* L21 MnRu₂Ge: GGA-PBEsol (remark: not the ground state) density ρ 10.51 g/cm^3, average nearest-neighbor distance ⟨dNN⟩ 2.567 Å, a-axis length 5.929 Å, mean distance d_avg of the 8 nearest atoms from the Ru site 2.567 Å; vs expt.: a = 5.985 Å (L21, 298 K)
* CsCl-type SiRu (Pm-3m), at 3 GPa: GGA-PBEsol density ρ 8.806 g/cm^3, average nearest-neighbor distance ⟨dNN⟩ 2.510 Å, mean distance d_avg of the 14 nearest atoms from the Si site 2.677 Å; vs expt.: SiRu (β, B2, Pm-3m) at ambient pressure: density 8.5 g/cm³
* Hg2AsI (P3m1): GGA-PBEsol density ρ 8.621 g/cm^3, average nearest-neighbor distance ⟨dNN⟩ 2.795 Å, a-axis length 4.176 Å, lattice parameter c 7.688 Å, d_avg (I site to first-shell neighbours) 2.873 Å
* ordered Mo₀.₇₅W₀.₂₅S₁.₂₅Se₀.₇₅ (#156): PBE+D3(BJ) density ρ 6.619 g/cm^3, average nearest-neighbor distance ⟨dNN⟩ 2.444 Å, a-axis length 3.195 Å, lattice parameter c 24.67 Å, mean distance d_avg of the 6 nearest atoms from the W site 2.417 Å
* PtCuAl₂ (#99): GGA-PBE density ρ 8.884 g/cm^3, average nearest-neighbor distance ⟨dNN⟩ 2.580 Å, a-axis length 3.347 Å, lattice parameter c 5.216 Å, mean distance d_avg of the 10 nearest atoms from the Pt site 2.693 Å
* ordered MgS₀.₅Se₀.₅ (#8): r²SCAN density ρ 2.725 g/cm^3, average nearest-neighbor distance ⟨dNN⟩ 2.489 Å, a-axis length 15.04 Å, lattice constant b 4.117 Å, lattice parameter c 9.742 Å, interaxial angle β in the conventional cell 104.7 degrees
* LiBiHf₂O₆ (#225): r²SCAN density ρ 8.270 g/cm^3, average nearest-neighbor distance ⟨dNN⟩ 2.201 Å, a-axis length 8.129 Å, mean distance d_avg of the 12 nearest atoms from the Li site 2.874 Å
* KLaZr₂O₆ (#44): GGA-PBE density ρ 5.336 g/cm^3, average nearest-neighbor distance ⟨dNN⟩ 2.181 Å, a-axis length 5.900 Å, lattice constant b 8.219 Å, lattice parameter c 5.858 Å, minimum distance from Zr to any other atom 2.073 Å
* zinc oxide (#129): rVV10 density ρ 4.901 g/cm^3, average nearest-neighbor distance ⟨dNN⟩ 2.028 Å, a-axis length 4.004 Å, lattice parameter c 3.440 Å, mean distance d_avg of the 4 nearest atoms from the Zn site 2.028 Å; vs expt.: ZnO (phase not stated): density 5606 kg/m³ (hexagonal)
* Hg4TeSeS2 (Cm): r²SCAN density ρ 7.628 g/cm^3, average nearest-neighbor distance ⟨dNN⟩ 2.619 Å, a-axis length 16.09 Å, lattice constant b 4.354 Å, lattice parameter c 7.530 Å, interaxial angle β in the conventional cell 117.6 degrees
* WVSi2 (Pmc21): GGA-PBE density ρ 8.708 g/cm^3, average nearest-neighbor distance ⟨dNN⟩ 2.459 Å, a-axis length 4.049 Å, lattice constant b 4.730 Å, lattice parameter c 5.793 Å, mean distance d_avg of the 7 nearest atoms from the V site 2.548 Å
* Ag₃In₄Sn (#6): GGA-PBEsol density ρ 8.420 g/cm^3, average nearest-neighbor distance ⟨dNN⟩ 2.857 Å, a-axis length 5.448 Å, lattice constant b 4.523 Å, lattice parameter c 7.238 Å, interaxial angle β in the conventional cell 94.59 degrees
* Pb₃HfTi₂O₉ (#123): GGA-PBEsol density ρ 9.087 g/cm^3, average nearest-neighbor distance ⟨dNN⟩ 2.124 Å, a-axis length 4.000 Å, lattice parameter c 11.88 Å, mean distance d_avg of the 6 nearest atoms from the Hf site 2.031 Å
* Al₄N₃P (#187): r²SCAN+D3(BJ) density ρ 2.088 g/cm^3, average nearest-neighbor distance ⟨dNN⟩ 1.941 Å, a-axis length 3.361 Å, lattice parameter c 14.70 Å, mean distance d_avg of the 3 nearest atoms from the Al site 1.941 Å
* chalcopyrite CuAlSe2 (I-42d): GGA-PBEsol density ρ 4.833 g/cm^3, average nearest-neighbor distance ⟨dNN⟩ 2.398 Å, a-axis length 5.562 Å, lattice parameter c 11.04 Å, mean distance d_avg of the 4 nearest atoms from the Se site 2.402 Å; vs expt.: density 4.7 g/cm³ (chalcopyrite), a = 5.617, c = 10.92 Å (chalcopyrite, 298 K)
* galena (PbS) (Fm-3m), +1.6% uniaxial strain along [001]: r²SCAN density ρ 7.387 g/cm^3, average nearest-neighbor distance ⟨dNN⟩ 2.978 Å, minimum distance from Pb to its nearest neighbors 2.978 Å, longest center-to-vertex distance in the Pb coordination polyhedron 3.031 Å, average lateral strain -0.176 %; vs expt.: unstrained PbS (cubic, Fm-3m): density 7500 kg/m³ (299 K)
* Cu3CS (Amm2): GGA-PBE density ρ 6.270 g/cm^3, average nearest-neighbor distance ⟨dNN⟩ 2.073 Å, a-axis length 3.895 Å, lattice constant b 6.185 Å, lattice parameter c 5.161 Å, mean distance d_avg of the 5 nearest atoms from the S site 2.460 Å
* SiGeO4 (Cmmm): GGA-PBEsol density ρ 5.286 g/cm^3, average nearest-neighbor distance ⟨dNN⟩ 1.809 Å, a-axis length 6.062 Å, lattice constant b 6.129 Å, lattice parameter c 2.785 Å, mean distance d_avg of the 6 nearest atoms from the Si site 1.799 Å
* Pb2ZrTiO6 (R3m): GGA-PBEsol density ρ 8.109 g/cm^3, average nearest-neighbor distance ⟨dNN⟩ 2.050 Å, a-axis length 5.703 Å, lattice parameter c 14.16 Å, minimum distance from Pb to any other atom 2.443 Å
* ordered Ba₀.₅Sr₀.₅TiO₃ (#123): LDA density ρ 5.814 g/cm^3, average nearest-neighbor distance ⟨dNN⟩ 2.102 Å, a-axis length 3.905 Å, lattice parameter c 7.804 Å, mean distance d_avg of the 6 nearest atoms from the Ti site 1.952 Å
* AlVTe₄ (#82): GGA-PBEsol density ρ 5.253 g/cm^3, average nearest-neighbor distance ⟨dNN⟩ 2.518 Å, a-axis length 5.818 Å, lattice parameter c 10.99 Å, mean distance d_avg of the 2 nearest atoms from the Te site 2.566 Å
* L12 TiZn₃: GGA-PBE density ρ 6.719 g/cm^3, average nearest-neighbor distance ⟨dNN⟩ 2.773 Å, a-axis length 3.921 Å, mean distance d_avg of the 12 nearest atoms from the Ti site 2.773 Å; vs expt.: a = 3.932 Å (Cu3Au type (L1_2), X-ray diffraction)
* AgSi₄ (#69): GGA-PBEsol density ρ 4.217 g/cm^3, average nearest-neighbor distance ⟨dNN⟩ 2.400 Å, a-axis length 4.957 Å, lattice constant b 6.055 Å, lattice parameter c 11.56 Å, mean distance d_avg of the 8 nearest atoms from the Ag site 2.891 Å
* ordered YPd₄Ga₀.₅Al₀.₅ (#65): GGA-PBEsol density ρ 9.156 g/cm^3, average nearest-neighbor distance ⟨dNN⟩ 2.609 Å, a-axis length 5.431 Å, lattice constant b 8.522 Å, lattice parameter c 8.822 Å, d_avg (Pd site to first-shell neighbours) 2.662 Å